First-principles data

[DFT-r2SCAN] zirconium antimonide (Zr3Sb) [I-4]: root mean square Fermi velocity = 1.55 10⁵ m/s
[DFT-r2SCAN] yttrium protactinium iridium germanide (YPaIr2Ge4) [Immm]: root mean square Fermi velocity = 3.04 10⁵ m/s
[DFT-r2SCAN] intermetallic Ta2RePd2 [I4/mmm]: root mean square Fermi velocity = 4.35 10⁵ m/s
[DFT-r2SCAN] B2 YIr: root mean square Fermi velocity = 6.53 10⁵ m/s
[DFT-r2SCAN] tetragonal BaNi2As2 [I4/mmm]: root mean square Fermi velocity = 4.78 10⁵ m/s, middle plasma frequency divided by the lowest = 2.0
[DFT-r2SCAN] Zr3Mo3BP2 [P-62m]: root mean square Fermi velocity = 2.25 10⁵ m/s, largest plasma frequency divided by the smallest = 1.36
[DFT-r2SCAN] yttrium phosphide (Y3P) [Pnma]: root mean square Fermi velocity = 1.67 10⁵ m/s
[DFT-r2SCAN] manganese cobalt arsenide (MnCoAs2) [P-3m1]: root mean square Fermi velocity = 6.62 10⁵ m/s
[DFT-r2SCAN] zirconium copper antimonide (Zr5CuSb3) [P6_3/mcm]: root mean square Fermi velocity = 3.77 10⁵ m/s
[DFT-r2SCAN] scandium nickel boride (Sc2NiB2) [Cmmm]: root mean square Fermi velocity = 4.70 10⁵ m/s, middle plasma frequency divided by the lowest = 1.9
[DFT-r2SCAN] Mn3PtN antiperovskite: root mean square Fermi velocity = 2.80 10⁵ m/s
[DFT-r2SCAN] FeIr7 [P4/mmm]: root mean square Fermi velocity = 4.81 10⁵ m/s